{"compound": "TaMnFeSn", "space_group": "F-43m, cubic", "system": "neutral Mn vacancy (VMn), 32-atom cell", "method": "r²SCAN+rVV10", "remark": "doubtful: the moment doesn't fit the electron count, so bands are partly filled on this k-mesh", "total spin magnetic moment of the cell [μB]": 30.56, "maximum spin magnetic moment on a single atom [μB]": 3.025}
{"compound": "bismuth selenide bromide", "space_group": "P3m1, trigonal", "system": "isolated sheet, 2 layers", "method": "sX-LDA", "remark": "doubtful", "electron affinity χ [eV]": 4.8}
{"compound": "Rb5AgSb2", "space_group": "R-3m", "system": "neutral Ag vacancy, 32-atom cell", "method": "DFT-PBEsol", "total spin magnetic moment of the cell [μB]": 0.984, "maximum spin magnetic moment on a single atom [μB]": 0.135}
{"compound": "Y3FeAg", "system": "(010)-cut slab, about 8 Å thick (on the ordered crystal's own axes), with Zn for the outermost Ag", "method": "PBEsol+DMFT", "maximum PM-phase persistent d-shell moment [μB]": 0.312, "largest equal-time local magnetic moment of any d shell [μB]": 1.793, "quasiparticle mass renormalization": 1.111}
{"compound": "AgZn4", "space_group": "C2/m", "system": "(001) surface, 5.5 Å film", "method": "DFT-HSE06", "computed band gap [eV]": 0.0}
{"compound": "BaGa2Al4", "space_group": "Cmmm, orthorhombic", "method": "MACE-MPA-0 (machine-learned potential)", "formation enthalpy [eV per atom]": -0.2}
{"compound": "magnesium metatitanate", "space_group": "P-1, triclinic", "system": "(100)-oriented surface, 10.0 Å film", "method": "sX-LDA", "remark": "doubtful: it includes the strain energy of another functional's geometry", "surface energy [J/m^2]": 0.9}
{"compound": "TaCrGe", "space_group": "P-62m, hexagonal", "system": "(10-10)-oriented surface, 5.8 Å film", "method": "DFT-r2SCAN", "near-Fermi-level density of states (DOS, window half-width ≈ 0.2 eV) [states/eV per atom]": 0.602, "degree of spin polarisation around E_F [%]": -46.14, "maximum spin magnetic moment on a single atom [μB]": 2.927}
{"compound": "Hf3NbAl2", "space_group": "P-3m1, trigonal", "system": "vanadium substituting for Hf (11-fold site), 1 in 18", "method": "DFT-HSE06", "near-Fermi-level density of states (DOS, window half-width ≈ 0.4 eV) [states/eV per atom]": 0.599}
{"compound": "KGaH", "space_group": "C2/m", "system": "Rb substituting for K, 1 in 24", "method": "B1WC", "remark": "doubtful", "computed largest spacing between adjacent energy levels near the Fermi level [eV]": 0.457, "computed energy gap between occupied and unoccupied states [eV]": 0.457}
{"compound": "Sr2PtZn3Ga4", "space_group": "P-4m2, tetragonal", "system": "neutral Sr vacancy (VSr), 30-atom cell", "method": "DFT-r2SCAN", "near-Fermi-level density of states (DOS, window half-width ≈ 0.4 eV) [states/eV per atom]": 0.402}
{"compound": "TiPo", "space_group": "P63/mmc", "system": "(11-20) surface, 5.6 Å film", "method": "DFT (LDA)", "surface energy [J/m^2]": 0.8}